Formula & System & Functional & Remark & Electron Schottky barrier height with polarization pointing away from the interface [eV] & Schottky barrier for electrons ΦBn (P toward the contact) [eV] & Hole barrier height for polarization directed away from the interface [eV] & Hole barrier height for polarization directed toward the interface [eV] \\
\hline
metal-ferroelectric-metal stack of (111)-oriented Pca2_1 Hf0.5Zr0.5O2 and Pt(111) electrodes at zero bias & 6 cation planes thick, ordered alloy, fcc Pt strained to fit the film, abrupt single-domain model, polarization counted from cubic fluorite, with 1/2 H added for each outermost cation at its top interface, polarized away from the top interface & LDA on r²SCAN+rVV10 geometries & the same calculation in HSE06 missed its lab check & 1.75 & 1.98 & 2.20 & 1.97 \\